First-principles data

Compound, Symmetry, Case, Functional, Remark, Result
the gas-phase ion-pair formation e⁻ + CCl2Br → CClBr⁺ + Cl⁻ + e⁻, -, -, PBE0-D3(BJ)//ωB97X-D3(BJ), not checked against measurements, minimum energy thermochemically required for the reaction at 0 K 8.41 eV
Ta, No. 229, "CTB on (112), after sliding sideways from the ideal structure, under 2% compressive biaxial strain in the plane", r2SCAN meta-GGA, not checked against measurements, fault energy per unit area 253 mJ/m²